First-principles data

1. first intermediate in the aqueous oxidation of the Si-Si bond of SiF3-SiH2F (a cluster model of silicon) by HO2⁻, 3 further explicit waters, etchant at 1 mol/L, multistep oxidation; at this point: adduct: ωB97M-V/SMD//B3LYP-D4 Si-Si Wiberg bond order (bond to the leaving group) 0.85, intrinsic atomic orbital (IAO) charge on the Si center 1.63 e, IAO-derived partial atomic charge on the Si being displaced 0.78 e, Wiberg bond index (WBI) for the new Si-O bond 0.71
2. the second transition state in the aqueous cleavage of the Si-Si bond of Si(SiH3)F2-SiH3 (a cluster model of silicon) by OH⁻, 6 further explicit waters, etchant at 1 mol/L, associative path; at this point: Si-Si breaks: ωB97M-V/SMD//B3LYP-D4 (remark: the vibrations don't confirm a saddle) Si-Si Wiberg bond order (bond to the leaving group) 0.20, intrinsic atomic orbital (IAO) charge on the Si center 1.55 e, IAO-derived partial atomic charge on the Si being displaced -0.23 e